DFT results

DFT-HSE06 gives a S–N defect pair (S_O–N_O) in m-HfO₂ (charge-state-specific ground-state geometry) (remark: not checked against measurements) a lowest principal elastic dipole moment at charge +1 and EF = Ev (positive sign: defect expands the lattice) of 4.1 eV, an elastic dipole P_mid (intermediate eigenvalue, positive for outward expansion of the crystal), charge +1, EF = VBM of 11.2 eV and a highest elastic dipole principal value for the defect with charge +1, Fermi level at the top of the valence band (expansion positive) of 19.8 eV.